First-principles data

fluorine-passivated α-Al₂O₃(0001) with 15.3 fluorine atoms per nm², ligand transfer F* + TiCl4 → Cl* + TiFCl3, which hands Cl to a top Al atom (originally bonded to 3 O and 3 F; already with 2 Cl in place of as many F), simulation cell with a 1.37 nm² cross-section parallel to the surface / rev-vdW-DF2//r2SCAN+rVV10 (remark: r2SCAN+rVV10 missed its lab check on barriers; a higher saddle may lie on the way; a lower path may exist; a surface atom is also pulled from its site; the product has a lower form; the saddle may be that of another motion) / largest cumulative energy rise from any state to a later one on the reaction and desorption pathway 2.04 eV
the reaction (CH3)3CNH2* → CH3C(CH2)(CH3)NH2* + H* on Ru(0001) precovered with 1.9 (Cp) per nm², 1.59 nm² cell / optB88-vdW//rev-vdW-DF2 (remark: the same calculation in rev-vdW-DF2 missed its lab check on clean surfaces' barriers; any barrier to entering the layer is left out) / transition-state energy referenced to the vapor-phase reactant -0.38 eV
the gas-phase silylation Co(EtCp)2 + SiH4 → Co(EtCp)(SiH3) + EtCpH, EtCpH: 1-ethylcyclopentadiene / transition-state theory with Eckart tunneling on ωB97M-V//ωB97X-D3(BJ) (remark: not checked against measurements; part of the path wasn't followed, so the barrier may be higher; needs a change of spin, so may be far slower) / log10 of the reaction probability per collision (100 °C, doublet path, high-pressure limit) -24.3 / log10 of the reaction probability per collision (200 °C, doublet path, high-pressure limit) -20.1 / log10 of the reaction probability per collision (300 °C, doublet path, high-pressure limit) -17.4 / log10 of the reaction probability per collision (400 °C, doublet path, high-pressure limit) -15.4
encounter complex in the gas-phase protolytic reaction of Ga(CH₃)₂(NH₂) with NH₃ yielding Ga(CH₃)(NH₂)₂ and CH₄, total electron spin 0 / PBE0-D3(BJ)//ωB97X-D3(BJ) (remark: not checked against measurements) / enthalpy at 298 K with respect to the infinitely separated reactants -60.0 kJ mol⁻¹
an extra Mg atom in hydrogenated amorphous carbon (a-C:H) with 36% H, charge +2, Fermi level at mid-gap, mean over cells' lowest sites / HSE06 on r2SCAN geometries (remark: not checked against measurements; the glass is a bond-switching model) / solution energy relative to a free Mg atom 1.93 eV
surface reaction SiH₃N(CH₃)₂_ad → SiH₂N(CH₃)₂_ad + H_ad on Si-terminated Mo₃Si(110) in the presence of 16.3 coadsorbed O per nm², 1.35 nm² of surface per periodic cell / RPBE//rev-vdW-DF2 (remark: the surface itself rearranges; counts from the reactant's rearranged layer; the top may be too high, as its layer is in a higher form than the reactant's; the search may have missed a lower arrangement of the layer; may include a further rebuilding of the surface; any barrier to entering the layer is left out) / transition-state energy referenced to the vapor-phase reactant 0.51 eV
O adatom on Rh(211) already carrying 2.8 CH₂CHCH₂ species/nm², 1.07 nm² of surface per periodic cell / rev-vdW-DF2 (remark: the layer rearranges into a higher form than its reference, and a lower one may exist) / shortest interfacial O–Rh bond, adsorbate O to surface Rh 1.89 angstrom
Al_Si substitutional defect at the coincidence-site interface of tetragonal-phase WSi₂(110) and N-terminated TiN(111), substitution at the most open Si site, coverage one solute per 0.71 nm², 4 and 9 surface cells matched, relative rotation 0.2°, TiN strained 1.2% and 0.4% / r2SCAN (remark: not checked against measurements; an idealized interface, with no sites tried inside the TiN) / segregation energy from substitutional solution in the WSi₂ bulk (negative when the solute is bound) -0.05 eV